Calculated properties

According to r2SCAN meta-GGA, RbAg2PS4 [I-42m, No. 121] (at the lattice parameters of Na2RbPS4) has a mean high-frequency relative permittivity of 4.982, a long-wavelength index of refraction (isotropic average) of 2.232 and an optical birefringence (extraordinary minus ordinary) of -0.148.

According to r2SCAN+rVV10, SnInCu2Pd2 [I4mm, No. 107] ((110) biaxial strain, ε = -0.8%) has a calculated E_g of 0.00 eV.

At the HSE06 hybrid DFT level, MgMo4GeC2 [P-6m2, No. 187] shows a D(E) averaged from about 0.2 eV below to about 0.2 eV above E_F of 0.405 states/eV per atom.

At the GGA-PBEsol level, GaZnTi6 [Pm-3, No. 200] shows a bulk elastic modulus of 125 GPa.

At the r2SCAN meta-GGA level, BeMgGe2As4 [I-4, No. 82] shows an E_f of -0.27 eV per atom.

According to AK13, GaSrH5 [P2_1, No. 4] (at the lattice parameters of BaGaH5) has a calculated minimum direct energy gap of 5.413 eV.

According to r2SCAN+rVV10, NbZrHfTe6 [P3m1, No. 156] ((0001)-plane biaxial strain: +1.6%, cell clamped out of plane) (remark: without LO-TO splitting) has a maximum zone-center phonon frequency (no LO-TO splitting) of 229 cm^-1.

At the GGA-PBEsol level, Co2ScBSi [I4mm, No. 107] shows an average volume per atom of 11.4 Å^3/atom.